| Compound | Case | Method | Remark | Minimum B-Si distance from the solute [Å] | net Bader charge of the B solute [e] | Voronoi volume of the B solute [Å3] |
|---|---|---|---|---|---|---|
| B substituting for Si at the Σ9 (221)[1-10] symmetric tilt grain boundary in diamond-cubic Si | most stable site, charge -1, one solute atom per 1.33 nm² | r²SCAN | no finite-size charge correction | 2.03 | -1.74 | 14.2 |